With GGA-PBE, we obtain for YPb₃ (Pm-3m, no. 221) a D(E) averaged from about 0.2 eV below to about 0.2 eV above E_F of 0.589 states/eV per atom.
With SevenNet-0 (machine-learned potential), we obtain for HfZrGe₂O₈ (C222, no. 21) a G_VRH of 51.00 GPa, a Young's modulus E in the Hill approximation of 138.8 GPa, an isotropic Poisson ratio (VRH) of 0.361, a longitudinal sound speed in the polycrystalline material of 6.327 km/s, an aggregate shear-wave velocity V_S of 2.952 km/s and a Θ_D (elastic) of 422.6 K.
With MACE-MPA-0 (machine-learned potential), we obtain for TiMoSi₂ (Pmm2, no. 25) (remark: doubtful: it relaxed to a cell whose proportions differ from the given one's by over 8%) an E_f of -0.35 eV per atom.
With GFN1-xTB (tight binding), we obtain for GeSi4C5 (R3m) an average electron effective mass of 0.48 m0.
Calculations on NdNi3C (Pm-3m) (at 1.5 GPa) with GGA-PBEsol yield a cell parameter a of 3.953 angstrom, a density ρ of 8.931 g cm⁻³, a nearest-neighbor distance averaged over all atoms of 2.140 angstrom, a minimum distance from Nd to its nearest neighbors of 2.795 angstrom, a maximum distance from Nd to its first-shell neighbors of 2.795 angstrom and a volume change of -0.877 %.
Calculations on ScAl₂N₃ (P3m1, no. 156) (biaxial ε_∥ = +2%, (0001) plane) with AM05 yield an energy relative to the unstrained structure of 10.66 meV per atom and an average in-plane normal stress (+ tensile, − compressive) of 6.935 GPa.
Calculations on SnSi3O8 (C2/m) (-3% biaxial strain in the (010) plane, other dimensions held) with GGA-PBE yield an average electron effective mass of 0.40 m0.
With GGA-PBEsol, we obtain for Sr₂RuNbO₆ (I4/m, no. 87) (biaxial ε_∥ = -1.6%, (001) plane) a net magnetic moment μ of 0.10 μB/atom.
With r²SCAN, we obtain for SrP₂ (I4/mmm, no. 139) a D(E) averaged from about 0.2 eV below to about 0.2 eV above E_F of 0.556 states/eV per atom and a ⟨v_F⟩ of 6.310 10⁵ m/s.
Calculations on Al₄PN₃ (P-43m, no. 215) with PET-OMat-S (machine-learned potential) yield a calculated Vickers hardness (empirical relation) of 12.40 GPa, a longitudinal sound speed in the polycrystalline material of 9.509 km/s, an aggregate shear-wave velocity V_S of 5.302 km/s and a Θ_D (elastic) of 750.3 K.
Calculations on VSnS₄ (Cmmm, no. 65) (at the lattice parameters of NbSnS₄) with GGA-PBEsol yield a nearest-neighbor distance averaged over all atoms of 2.416 angstrom and a V-site bond length averaged over the 6 nearest neighbours of 2.389 angstrom.
Calculations on MoSTe (R3m, no. 160) (+2% uniaxial strain parallel to [1-100]) with optB88-vdW yield a mean atomic volume of 22.2 Å3/atom.